Simulation summary

We ran r²SCAN with semicore states on an O atom (bonded to 2 Ga and 2 Zn at 1.86 to 2.30 Å) in amorphous ternary oxide containing gallium and zinc in a mole ratio of 1 to 5 (pristine structure from quench run 7) (remark: such values missed their lab check; a learned potential made the glass) and found that its C_Q(¹⁷O) is -3.51 MHz.
When Al replacing Sn next to Al replacing Sn (Al_Sn–Al_Sn) in cassiterite (O₂Sn) (charge 0, spin 1, about C1 symmetry, nucleus: Al with 6 O at 1.87 to 2.17 Å, part of the defect, 2.17 Å from the atom with the most spin) is calculated with DD-PBE0 on HSE06 geometries, the e²qQ/h of ²⁷Al is -3.83 MHz and the Voronoi spin population of the atom is -0.007 electrons.
We ran PBEsol at r²SCAN's lattice on Si replacing Ga next to an As vacancy defect (Si_Ga–Vac_As) in CuAu-type As₂GaIn (In and Ga in alternate (001) planes (the real alloy is mostly random), charge 0, Cs symmetry, local vibrational mode: the 3rd highest of 3) (remark: may lie within the host's longitudinal optical band) and found that its harmonic frequency calculated in the 64-atom host supercell with one k-point is 269 cm⁻¹.
When AlClI₂ adsorbed on the Al-terminated Ni₂Al₃(10-11) surface is calculated with rev-vdW-DF2 (remark: this method missed its lab check), the adsorption energy E_ads (negative = bound) is -2.85 eV and the energy of formation from Al(s), HCl(g), HI(g) and H₂(g) is -5.65 eV.
When Cr replacing Zr (Cr_Zr) in baddeleyite (O₂Zr) (charge -1, spin 3/2, about C1 symmetry, nucleus: Zr with 7 O at 2.05 to 2.27 Å, 3.12 Å from the atom with the most spin) is calculated with r²SCAN on HSE06 geometries (remark: hardly checked against measurements for such a metal; the isotropic part is numerically unsure by about 3 MHz; the isotropic part lacks core polarization; in a test radical the isotropic part was over 25% off the all-electron value), the isotropic ⁹¹Zr HFCC is -3.62 MHz.
We ran r2SCAN meta-GGA on an O atom (bonded to 2 In and 1 Ga; 3.38 Å from the defect) at an O vacancy holding two H (charge +2; as one H on metal and a hydroxyl; the missing O was bonded to 2 In and 1 Ga; nearest metals Ga at 1.9 Å, In at 2.3 Å, In at 2.4 Å, In at 3.4 Å and Ga at 3.5 Å) in amorphous In-Ga oxide (In:Ga = 1:2) (remark: such values missed their lab check; a learned potential made the glass; includes a lasting rearrangement of the glass) and found that its C_Q(¹⁷O) is 6.45 MHz and its electric-field-gradient (EFG) asymmetry η is 0.12.
We ran HSE06 hybrid DFT on Hf replacing Al next to a N vacancy defect (Hf_Al–Vac_N) in wurtzite AlN (P6₃mc, no. 186) (charge -1, spin 1/2, about C1 symmetry, nucleus: Al with 4 N at 1.87 to 1.90 Å, 5.3 Å from the atom with the most spin) (remark: the isotropic part lacks core polarization) and found that its a_iso(²⁷Al) is 28.5 MHz and its ²⁷Al anisotropic hyperfine constant b (A∥ = a + 2b) is 1.77 MHz.
When the homogeneous gas-phase protolytic reaction between Ti(CH₃O)₂Br₂ and CH₃OH producing Ti(CH₃O)₃Br and HBr is calculated with r²SCAN-D4//ωB97X-D3(BJ) (remark: the same calculation in ωB97M-V missed its lab check on transition metals' reaction enthalpies), the ΔH_rxn at 298 K is 14.3 kJ/mol.
We ran LAK on r²SCAN geometries on an In atom (neighbours O at 2.08, 2.09, 2.11, 2.19 and 2.26 Å; nearest metal In at 3.16 Å; 2.41 Å from the defect) at interstitial H (charge +1; as a hydroxyl; nearest metals In at 2.4 Å, In at 2.4 Å, In at 2.8 Å, In at 2.9 Å and In at 2.9 Å) in amorphous ternary oxide containing indium and gallium in a mole ratio of 3 to 1 (remark: such values missed their lab check, which had only other elements; a learned potential made the glass) and found that its quadrupole coupling constant C_Q of ¹¹⁵In is -214 MHz and its electric-field-gradient (EFG) asymmetry η is 0.49.
We ran r²SCAN ΔSCF on Al replacing Zn next to the H interstitial (Al_Zn–Hᵢ) in zinc-blende SeZn (charge 0, atom: Se with 1 Al at 2.44 Å and 3 Zn at 2.46 to 2.48 Å, 2.4 Å from the defect) (remark: such values missed their lab check, which had only other elements) and found that its Se 3d core-level shift (CLS) referenced to the ideal bulk crystal is 0.08 eV, its initial-state Se 3d binding-energy shift with respect to the pristine crystal is 0.05 eV and its final-state contribution to the Se 3d core-level shift relative to the perfect crystal is 0.03 eV.
We ran DD-RSH-CAM on Ca replacing Al (Ca_Al) in luzonite AlAs₄Ga₃ (ordered alloy) (remark: not converged with the cell's size; this method missed its lab check on levels) and found that its ZPL (e⁻ capture at q = 0) is 1.62 eV, its E_rel (e⁻ capture at q = 0) is 0.20 eV, its average phonon energy ⟨ħω⟩ for electron trapping at a defect of charge 0 is 19 meV, its lower bound on the electron–phonon coupling strength (Huang–Rhys S) for electron capture at defect charge 0 is 10.7, its classical NMP barrier (e⁻ capture, initial charge state 0) is 2.49 eV and its luminescence band maximum for radiative capture of an electron by the defect with charge 0 is 1.42 eV.
We ran r²SCAN+rVV10 on anatase TiO₂:Bi,F (1 Bi replacing Ti, 1 F replacing O, 16-formula-unit cell) (lowest-energy config. found, stress σ = 0, s.g. P1) (remark: not checked against measurements) and found that its smallest of the lattice parameters a, b and c is 3.781 Å, its second-longest lattice constant is 3.802 Å, its maximum cell edge length, max(a, b, c) is 9.850 Å, its formula unit volume Vfu is 35.41 Å^3 and its maximum atomic displacement from ideal positions is 0.75 Å.
When an adlayer of dmap on Al/Cu-terminated η2-CuAl(001) (axes b < c < a) (1.23 nm² cell, dmap: 1-dimethylamino-2-propoxide) is calculated with RPBE//rev-vdW-DF2 (remark: not checked against measurements), the adlayer formation energy per adsorbate at 0.8 nm⁻², from CH₄(g), H₂O(g), NH₃(g) and H₂(g) is 4.60 eV, the adlayer formation energy per adsorbate at 1.6 nm⁻², from CH₄(g), H₂O(g), NH₃(g) and H₂(g) is 4.67 eV, the adlayer formation energy per adsorbate at 2.4 nm⁻², from CH₄(g), H₂O(g), NH₃(g) and H₂(g) is 4.97 eV and the adlayer formation energy per adsorbate at 3.2 nm⁻², from CH₄(g), H₂O(g), NH₃(g) and H₂(g) is 5.26 eV.
When the reaction Na-O + H2 → Na-H + H-O of one molecule with one Na-O bond in non-crystalline Na₂Si₂O₅ (at one 2.41 Å bond picked for a low transition state, with the attacked Na bonded to 4 O, and the leaving O to 1 Si and 4 Na at angles of 76°, 89°, 112° and 137° to the bond) is calculated with transition-state theory on r²SCAN+rVV10 (remark: not checked against measurements; a learned potential made the glass; other bonds change too; may be several orders of magnitude too high; the search is unsure in glasses with a metal; includes the molecule's move from another atom, where it may react more easily; no tunnelling or back reaction), the intrinsic rate constant at 25 °C with the molecule in place at the bond (log10 of the value in s⁻¹) is -9.7.
We ran r²SCAN-D4/SMD//B3LYP-D4 with 12 explicit outer waters on the aqueous reduction reaction [WOCl(OH)₃(H₂O)]⁻ + H⁺ + e⁻ ⟶ [WCl(OH)₄(H₂O)]⁻ (remark: the method's mean absolute error on like measurements is 0.30 V) and found that its standard half-cell reduction potential versus SHE is -0.95 V.
We ran harmonic transition-state theory on optB88-vdW//rev-vdW-DF2 on H-H bond scission in adsorbed H₂ to give 2 H* on Ir(211) precovered by 14.6 F nm⁻² (simulation cell of 1.09 nm² in the surface plane) (remark: the same calculation in rev-vdW-DF2 missed its lab check on clean surfaces' barriers; the layer has a lower arrangement that the search missed; the layer rearranges into a higher form than its reference, and a lower one may exist; getting through the layer probably has a higher barrier) and found that its log10(kf/s⁻¹) at 200 °C is 6.3, its log10(kf/s⁻¹) at 300 °C is 6.9, its log10(kf/s⁻¹) at 400 °C is 7.3 and its log10(reaction probability per collision from the gas) at 300 °C, site blocking by the layer ignored is -4.2.
We ran r²SCAN+rVV10 on a gain peak (mostly the wag of CH2 bonded to C and Si) in the infrared difference spectrum (after less before, reacting groups only, field normal to the surface, 20 cm-1 line width) of the step O-H* + O-Si(nPr)Cl2* → (O)2Si(nPr)Cl* + HCl (earlier: Si(nPr)Cl3 binds at O-H and loses Cl as HCl) on SiO₂ (amorphous, surface OH: 4.1 nm⁻²) (lateral cell size 1.5 nm²) (remark: such values missed their lab check in r2SCAN+rVV10; one small patch, and a learned potential made the glass; the product may have lower forms) and found that its harmonic normal-mode frequency is 1232 cm⁻¹.
We ran RPBE//r²SCAN+rVV10 on the etch step CHF3(g) → CF (on 3 Ta) + F (on 1 Ta) + F (on 3 Ta) + H (on 1 Ta), where that H hasn't left its own atom, but only leans on the surface (CHF3 breaking its C-F bond) on θ-TaN(0001) with Ta termination, bare (lateral cell area of 0.89 nm²) (remark: not checked against measurements; its electronic state is in doubt; the surface is metastable, as it has a lower form) and found that its pre-reaction adsorption energy, negative for a bound state is 0.27 eV and its reaction energy relative to the separated reactants is -3.90 eV.
We ran RPBE//rev-vdW-DF2 on the reaction Ru(Me-amd)2(CO)2* → Ru(Me-amd)(CO)2* + Me-amd* on Ru(0001) precovered with 15.7 Zn per nm² (1.59 nm² cell, Me-amd: N,N'-dimethylacetamidinate) (remark: the clean surface was searched harder than the layer; DFT didn't follow the whole path; it binds differently on the clean surface) and found that its transition-state destabilization relative to the clean surface, both energies referenced to the gas (positive = less stable) is 2.66 eV.
When the homogeneous gas-phase protolytic reaction between SiCl(CH₃)(NH₂)₂ and NH₃ producing SiCl(NH₂)₃ and CH₄ is calculated with ωB97M-V//ωB97X-D3(BJ) (remark: this method missed its lab check on activation energies), the enthalpy barrier at 298 K with respect to the free reactants on the singlet potential energy surface is 154.5 kJ/mol.
When O replacing P next to Si replacing In (O_P–Si_In) in zinc-blende InP (F-43m, no. 216) (charge 0, Cs symmetry, local vibrational mode: the 5th highest of 8, mostly of atoms other than the defect's O and Si, in a phonon gap) is calculated with r2SCAN meta-GGA (remark: its lab check passed, but had no case like this), the mode frequency (harmonic) is 286 cm⁻¹, the harmonic LVM frequency with the defect's ¹⁶O replaced by ¹⁸O is 285 cm⁻¹ and the harmonic vibrational frequency with silicon-30 substituted for the defect's silicon-28 atom is 285 cm⁻¹.
We ran HSE06 on r²SCAN geometries on an O atom (bonded to 2 Ga and 1 Zn; 3.36 Å from the defect) at interstitial H (charge +1; as a hydroxyl; nearest metals Ga at 2.3 Å, Zn at 2.4 Å, Zn at 2.5 Å, Zn at 2.7 Å and Ga at 2.9 Å) in amorphous In-Ga-Zn oxide (In:Ga:Zn = 1:3:2) (remark: such values missed their lab check; a learned potential made the glass; includes a lasting rearrangement of the glass) and found that its C_Q(¹⁷O) is 4.33 MHz.
We ran PBEsol on r²SCAN geometries on vacancy-mediated Ca diffusion in cubic AlRu (Pm-3m, no. 221) (substitutional on the Al site, paired with V_Al) (remark: not checked against measurements; an upper bound; activation energies built on it missed their lab check) and found that its migration barrier in all three dimensions is 3.72 eV and its E_saddle,max (solute hops) − E_min (solute–vacancy pair) is 2.49 eV.
We ran r2SCAN meta-GGA on tetragonal Al₃Nb (I4/mmm, no. 139) (D0₂₂ structure, uniaxial strain normal to (110), lateral dimensions fixed) and found that its strain energy at 18% tensile strain is 321.3 meV per atom, its strain energy at 21% tensile strain is 404.0 meV per atom, its strain energy at 24% tensile strain is 487.7 meV per atom and its strain energy at 27% tensile strain is 570.4 meV per atom.
We ran DFT (PBEsol) on the band of the symmetric N-C stretch of CH3 bonded to N (one mode per cell) at the reacting site before the step NMe2* + H* → HNMe2 (earlier: HNMe2 dissociates at a bond to H) on pristine Rh(111) slab (lateral cell size 1.0 nm²) (remark: such values missed their lab check in r2SCAN+rVV10) and found that its harmonic normal-mode frequency is 921 cm⁻¹.
When C on B's site next to a vacancy of B in BN (F-43m) (charge 0, spin 1, about Cs symmetry, nucleus: C with 4 N at 1.40 to 1.53 Å, part of the defect, 4.04 Å from the atom with the most spin) is calculated with HSE06 hybrid DFT, the A_iso(¹³C) is -0.14 MHz, the dipolar ¹³C hyperfine coupling constant T (A∥ = a_iso + 2T) is 0.39 MHz and the Voronoi spin population of the atom is 0.000 electrons.
We ran r²SCAN with semicore states on an O atom (bonded to 3 Ga at 1.86 to 1.90 Å) in amorphous In-Ga-Zn oxide (In:Ga:Zn = 2:3:1) (defect-free, quenched sample 8) (remark: such values missed their lab check; a learned potential made the glass) and found that its C_Q(¹⁷O) is 5.98 MHz.
We ran PBE0-D3(BJ)/SMD//B3LYP-D4 on wet HF etching of the Si–O bond in Si(CH₃)₂–O of the cyclic organosilicate low-k model Si(CH₃)₂O(SiH₂O), aqueous (explicit solvation by 3 further H2O, 1 mol dm⁻³ etchant, by an associative mechanism) (remark: this method missed its lab check; the change with temperature is unreliable; a structure keeps a stray imaginary mode) and found that its log10 of the per-bond transition state theory rate in s⁻¹ at 80 °C in 1 M etchant is 5.8.
We ran r2SCAN meta-GGA on interstitial F at the coincidence interface of NiAl(110) with N-terminated wurtzite AlN(000-1) (one solute atom per 0.93 nm², matched at 8:11 surface cells, rotated by 12.4°, AlN strained by 3.7% and -2.7%) (remark: not checked against measurements; an idealized interface, with no sites tried inside the AlN; a lower, rearranged form on a fracture surface isn't counted; the conductor would break within itself first) and found that its free-surface segregation energy from an interstitial site in bulk NiAl (negative if bound), solute on the NiAl fracture surface is -5.16 eV.
We ran DD-PBE0 on Cl occupying the oxygen site in a-InGaZnO₄ (remark: a learned potential made the glass; not checked against measurements; some of its traps are shallow in r2SCAN, and may ionise in a larger cell) and found that its σ of ε(+1/-1) over sites is 0.47 eV.
We ran r²SCAN molecular dynamics on the recoil ejection of HfF from the surface of originally bare monoclinic HfO₂(-111) on which O has been replaced by 2 F at 5.3 per nm² (20.54 eV recoil of HfF as a whole along the outward surface normal, 3 Hf-O and 4 Hf-F bonds to the surface, Hf 1.86 Å below the highest atom, 1.31 nm² cell, 0 K, single trajectory, departing fragment = kicked atoms plus any ligands still attached, minus any atoms that broke away) (remark: may be off, as the trajectory didn't conserve energy well) and found that its total on-site magnetic moment of the departing fragment's atoms at 13.13 fs is 0.00 μ_B, its total on-site magnetic moment of the departing fragment's atoms at 23.66 fs is 0.00 μ_B, its total on-site magnetic moment of the departing fragment's atoms at 37.04 fs is 0.00 μ_B, its total on-site magnetic moment of the departing fragment's atoms at 51.36 fs is 0.00 μ_B, its total on-site magnetic moment of the departing fragment's atoms at 68.49 fs is 0.00 μ_B and its total on-site magnetic moment of the departing fragment's atoms at 88.5 fs is 0.00 μ_B.
We ran G0W0@r²SCAN + r²SCAN relaxation energies on Ce replacing Al (Ce_Al) in monoclinic Al₇BN₈ (Cm, no. 8) (alloy with ordered site occupancy, 4b crystallographic site with 4 adjacent nitrogen atoms, 1.90 Å away on average) (remark: less sure for a partly filled d or f shell; the host's gap may be too narrow; a doubtful quasiparticle; not converged with the cell's size; not checked against measurements) and found that its (+/0) level relative to the valence band maximum is 3.09 eV.